formula & symmetry & theory & remark & alloy formation enthalpy from the I4/mmm parent compounds LaNi$_2$Ge$_2$ and LaNi$_2$Si$_2$ [meV atom⁻¹] \\
\hline
orthorhombic ordered LaNi$_2$Si$_{1.5}$Ge$_{0.5}$ & No. 38 & revPBE & doubtful: it includes the strain energy of another functional's geometry & -1.634 \\